Calculated properties

Crystal  Space group  Method  Remark  net magnetization [Bohr magnetons per atom]
Li3LaAs2  R-3m  r2SCAN  -  0.00
Zr₃Nb₂MnGe₃  Immm, orthorhombic  r2SCAN  -  0.03
K23Tl(CN2)12  Cm  r2SCAN  -  0.00
Ti₅O₆  Cm, monoclinic  r2SCAN+U  -  0.00
Cu₁₆Zn₇SnSi₈Te₁₆S₁₆  P2, monoclinic  r2SCANh  -  0.00
RbLi6(BO3)2F  Pnma  r2SCAN  -  0.00
Zr₈B₅AsN₄  R3̄m, rhombohedral  r2SCAN  the magnetic order is undecided  0.01
ThPdSn  F4̄3m, cubic  r2SCAN  -  0.00
Na₂Be₅O₆  P4̄m2, tetragonal  r2SCAN  -  0.00
Pt₂B  Pnnm, orthorhombic  r2SCAN  -  0.00
CeGdSb2  R-3m  r2SCAN  the magnetic order is undecided  0.00
Y2Ru3Si3  P4/nmm  r2SCAN  -  0.00
BaSr₃Cu₁₂O₁₆  Immm, orthorhombic  HSE06  the magnetic order is undecided  0.00
Ba2LuGaSnO3  P4/nmm  r2SCAN  -  0.00
BaCN2  I4/mcm  HSEsol  -  0.00
Cu₂CdGeSe₃S  Cm, monoclinic  r2SCAN+rVV10  -  0.00
I-Cu₂WS₄  -  HSE06+D3  -  0.00
HfZrCu2Sn8Sb4  I4/mmm  r2SCAN  -  0.00
LiIr₂Te₄  R3̄m, rhombohedral  r2SCAN+rVV10  -  0.00
AgIrO₃  Pmma, orthorhombic  r2SCANh  -  0.00
Ba₄ZrAs₄  P4₂/nmc, tetragonal  r2SCAN+rVV10  -  0.00
Zr₃Ta₂Ga₃C  P6₃/mcm, hexagonal  r2SCAN  -  0.00
GaSi₃C₃N  C222₁, orthorhombic  r2SCAN  -  0.00
K₁₅O₈  F4̄3m, cubic  r2SCAN  the magnetic order is undecided  0.04